Simulation summary

According to HSE06 hybrid DFT, neutral indium on the arsenic site (next to 1 Al and 3 In) in trigonal InAlAsSb in P3m1 (32-atom host supercell) has a theoretical gap between the highest occupied and lowest unoccupied levels of 0.000 eV.